1. TiN(111) covered by a complete O layer continuing the N sublattice, with H on one third of the O atoms, bis(ethylcyclopentadienyl)ruthenium adsorbed, 0.93 nm² surface unit cell: RPBE//r²SCAN+rVV10 (remark: not checked against measurements; crowded by its periodic images) molecular adsorption energy (negative if bound) 0.26 eV